{"formula": "3C-GaP", "case": "Bᵢ", "xc": "hybrid DFT (HSE06)", "remark": "a lower state may be missing; a further charge may be stable; this method missed its lab check", "lower limit of the stable charge states [e]": -1}
{"formula": "trigonal YOF", "case": "Niᵢ", "xc": "r2SCAN with HSE06 band edges", "remark": "a lower state may be missing", "lower limit of the stable charge states [e]": -2}
{"formula": "Ge4SeS3", "sg": "P-1", "case": "interstitial Si, an ordered alloy", "xc": "r2SCAN+rVV10 with HSE06 band edges", "remark": "a lower state may be missing; a further charge may be stable", "lower limit of the stable charge states [e]": -2}
{"formula": "BiSbTe3", "sg": "P2/m", "case": "interstitial Ru, an ordered alloy", "xc": "hybrid DFT (HSE06)", "remark": "a lower state may be missing; a charge may not be stable; this method missed its lab check", "lower limit of the stable charge states [e]": -2}
{"formula": "Mg₃CdTe₄", "sg": "P4̄3m, no. 215", "case": "Cu_{Mg}, alloy with ordered site occupancies", "xc": "hybrid DFT (HSE06)", "remark": "this method missed its lab check", "lower limit of the stable charge states [e]": -1}